Calculated properties

hydroxylated α-cristobalite SiO2(101) with 4.9 single silanols per nm², reaction O-H* + BBr3 → O-BBr2* + HBr (first ligand exchange), surface cell area 1.63 nm² by transition-state theory on ωB97M-V//r²SCAN+rVV10 (remark: r2SCAN+rVV10 missed its lab check on barriers) -> log10 of the reaction rate per free site in s⁻¹ from the gas at 1 Torr and 300 °C 4.1, log10 of the reaction rate per free site in s⁻¹ from the gas at 1 Torr and 400 °C 3.5, log10 of the surface reaction rate constant in s⁻¹, starting from the adsorbed state, at 100 °C 8.3, log10 of the surface reaction rate constant in s⁻¹, starting from the adsorbed state, at 200 °C 9.1, log10 of the surface reaction rate constant in s⁻¹, starting from the adsorbed state, at 300 °C 9.7, log10 of the surface reaction rate constant in s⁻¹, starting from the adsorbed state, at 400 °C 10.1
H-saturated Si(100)-2×1 (two H per dimer, one on each Si), reaction Si-H* + Si2Cl6 → Si-Cl* + SiH(SiCl3)Cl2 (ligand's swap with surface hydrogen; SiCl3 = trichlorosilyl), 1.18 nm² surface cell by transition-state theory on HSE06-D3(BJ)//r²SCAN+rVV10 (remark: not checked against measurements) -> log10 of the reaction rate per free site (s⁻¹) from the gas phase at 1 Torr and 100 °C -11.5, log10 of the reaction rate per free site (s⁻¹) from the gas phase at 1 Torr and 200 °C -9.0, log10 of the reaction rate per free site (s⁻¹) from the gas phase at 1 Torr and 300 °C -7.3, log10 of the reaction rate per free site (s⁻¹) from the gas phase at 1 Torr and 400 °C -6.1, base-10 logarithm of the forward reaction rate constant (s⁻¹) from the adsorbed complex at 100 °C -7.7, base-10 logarithm of the forward reaction rate constant (s⁻¹) from the adsorbed complex at 200 °C -3.3
clean Si(001)-2x1, one subsurface Ge just under the site, reaction SiH2Cl2(g) → SiHCl2* + H* (dissociative adsorption) at the two atoms of one dimer (bare Si and bare Si), surface cell area 2.36 nm² by transition-state theory on rev-vdW-DF2//r²SCAN+rVV10 (remark: r2SCAN+rVV10 missed its lab check on barriers) -> log10 of the reaction rate per free site in s⁻¹ from the gas at 1 Torr and 400 °C 2.0, log10 of the reaction rate per free site in s⁻¹ from the gas at 1 Torr and 600 °C 1.9, log10 of the reaction rate per free site in s⁻¹ from the gas at 1 Torr and 800 °C 1.8, log10 of the reaction rate per free site in s⁻¹ from the gas at 1 Torr and 1000 °C 1.9, log10 of the surface reaction rate constant in s⁻¹, starting from the adsorbed state, at 400 °C 9.7, log10 of the surface reaction rate constant in s⁻¹, starting from the adsorbed state, at 600 °C 10.2
clean monoclinic HfO2(-111) surface, etch step CH3F(g) → CH3 (on 1 O) + F (on 1 Hf) (CH3F breaking its C-F bond), surface unit cell of 1.31 nm² by transition-state theory on r²SCAN+rVV10 (remark: not checked against measurements) -> log10 of the reaction rate per free site (s⁻¹) from the gas at 1 Torr and 250 °C -5.0, log10 of the reaction rate per free site (s⁻¹) from the gas at 1 Torr and 600 °C -2.2, log10 of the surface reaction rate constant in s⁻¹ at 25 °C, from the adsorbed state -11.8, log10 of the surface reaction rate constant in s⁻¹ at 250 °C, from the adsorbed state -1.6, log10 of the surface reaction rate constant in s⁻¹ at 600 °C, from the adsorbed state 3.9
otherwise chlorine-covered germanium (001)-(2×1) surface, reaction SiH2Cl2(g) → SiHCl2* + H* (dissociative adsorption) at the two atoms of one dimer (bare Ge and bare Ge), surface cell area 2.56 nm² by transition-state theory on rev-vdW-DF2//r²SCAN+rVV10 (remark: r2SCAN+rVV10 missed its lab check on barriers) -> log10 of the reaction rate per free site in s⁻¹ from the gas at 1 Torr and 300 °C -1.7, log10 of the reaction rate per free site in s⁻¹ from the gas at 1 Torr and 400 °C -1.3, log10 of the reaction rate per free site in s⁻¹ from the gas at 1 Torr and 500 °C -0.9, log10 of the surface reaction rate constant in s⁻¹, starting from the adsorbed state, at 300 °C 4.3, log10 of the surface reaction rate constant in s⁻¹, starting from the adsorbed state, at 400 °C 5.5, log10 of the surface reaction rate constant in s⁻¹, starting from the adsorbed state, at 500 °C 6.3
clean GaAs(001) β2(2×4), reaction PH3(g) → PH2* + H* (dissociative adsorption) at the two atoms of one dimer (bare As and bare As), upper dimer, 2.55 nm² supercell by transition-state theory on HSE06-D3(BJ)//r²SCAN+rVV10 (remark: r2SCAN+rVV10 missed its lab check on barriers) -> log10 of the reaction rate per free site in s⁻¹ from the gas at 1 Torr and 400 °C -3.4, log10 of the reaction rate per free site in s⁻¹ from the gas at 1 Torr and 550 °C -2.3, log10 of the reaction rate per free site in s⁻¹ from the gas at 1 Torr and 700 °C -1.5, log10 of the surface reaction rate constant in s⁻¹, starting from the adsorbed state, at 400 °C 0.4, log10 of the surface reaction rate constant in s⁻¹, starting from the adsorbed state, at 550 °C 2.6, log10 of the surface reaction rate constant in s⁻¹, starting from the adsorbed state, at 700 °C 4.1
H-terminated Al0.25Ga0.75N(0001) apart from the reaction site, reaction NH3(g) + CH3* → NH2* + CH4(g) (exchange with a surface group; the molecule's H atom bonds to the surface group's C atom, and the rest of the molecule stays on the surface) at a surface Ga atom, 0.75 ML H coverage, H on an adjacent Ga, 1.04 nm² surface cell by transition-state theory on HSE06-D3(BJ)//r²SCAN+rVV10 (remark: not checked against measurements; one random arrangement of the alloy) -> log10 of the reaction rate per free site in s⁻¹ from the gas at 1 Torr and 700 °C 4.1, log10 of the reaction rate per free site in s⁻¹ from the gas at 1 Torr and 900 °C 3.8, log10 of the reaction rate per free site in s⁻¹ from the gas at 1 Torr and 1100 °C 3.6, log10 of the surface reaction rate constant in s⁻¹, starting from the adsorbed state, at 700 °C 5.3, log10 of the surface reaction rate constant in s⁻¹, starting from the adsorbed state, at 900 °C 6.6, log10 of the surface reaction rate constant in s⁻¹, starting from the adsorbed state, at 1100 °C 7.6
chlorinated α-Al2O3(0001), with 5.1 terminal Cl and 5.1 bridging OH per nm², etch step *AlCl + *OH + HCl(g) → *AlCl-Cl + H2O(g) (HCl turning OH into H2O), surface unit cell of 1.37 nm² by transition-state theory on ωB97M-V//r²SCAN+rVV10 (remark: not checked against measurements) -> log10 of the reaction rate per free site (s⁻¹) from the gas at 1 Torr and 25 °C -21.4, log10 of the reaction rate per free site (s⁻¹) from the gas at 1 Torr and 250 °C -11.3, log10 of the reaction rate per free site (s⁻¹) from the gas at 1 Torr and 600 °C -5.9, log10 of the surface reaction rate constant in s⁻¹ at 25 °C, from the adsorbed state -13.4